DFT results

RPBE predicts that the Mn₂RuAg(112) surface (I4/mmm, no. 139) has a RPBE ΔE_ads(*H) of -0.69 eV, a RPBE ΔE_ads(*N) of -0.87 eV and a ΔE_H* − ΔE_N* (RPBE) of 0.18 eV.